Simulation summary

- BeCN2 in Pna21, #33, interstitial H atom (H_i): DFT (r2SCAN) net spin moment change of the simulation cell after inserting one hydrogen atom 1 μ_B
- BeCr4B4 in C2/m, #12, interstitial H atom (H_i): DFT (r2SCAN) net spin moment change of the simulation cell after inserting one hydrogen atom 0.16 μ_B
- IrPtCu2Be4 in I4/mmm, interstitial H: DFT (r2SCAN) net spin moment change of the simulation cell after inserting one hydrogen atom 0.00 μ_B
- Ga3Pt4Ge4 in R-3m, #166, interstitial H atom (H_i): DFT (r2SCAN) net spin moment change of the simulation cell after inserting one hydrogen atom 0.00 μ_B